Computed values

At the optB88-vdW level, a neutral barium-on-calcium antisite in ordered Ba0.5Ca0.5Mg0.5Zn0.5 [F-43m] (32 atoms per supercell) shows an electronic DOS in a window of about ±0.4 eV centered on the Fermi energy of 0.814 states/eV per atom.
According to r2SCAN meta-GGA, a neutral Zr vacancy (6-fold site) in Zr4ZnN3 [P63/mmc] (48-atom cell, from the pure elements) has a formation energy of 3.81 eV.
At the rMS-RPBEl level, ordered CdS0.5Se0.5 (100) [Pmmn] (5.8-Å-thick slab) shows a WF of 4.78 eV.
According to MACE-MPA-0 (machine-learned potential), MgCd4O5 [I4/m] has a mean atomic volume of 12.9 Å³ per atom.